Computed values

GaZn₂Li₄SbS₈ [C2, #5]
functional: DD-r2SCANH with spin-orbit coupling
computed bandgap: 3.0 eV